Calculated properties

| formula | symmetry | method | mean atomic volume [Å3/atom] |
|---|---|---|---|
| NH4Fe3(SO4)2(OH)6 | C2 | r2SCAN+U+rVV10 | 8.9 |